Computed values

[r2SCAN] Si2CGe (#8), V_Si⁰ (site 8 of 8), 48 atoms per supercell: density of states within about 0.4 eV of the Fermi energy = 0.141 states/eV per atom
[r2SCAN] ZrTiNbN3 (zirconium titanium niobium nitride) (#107): density of states within about 0.4 eV of the Fermi energy = 0.367 states/eV per atom